Simulation summary

InGaZnO4 in the amorphous state, O atom (bonded to 1 In, 1 Ga and 1 Zn at 1.89 to 2.18 Å), non-defective cell, melt-quench realization 5; LAK on r2SCAN geometries (remark: such values missed their lab check; a learned potential made the glass); ¹⁷O quadrupole coupling constant (C_Q): 3.40 MHz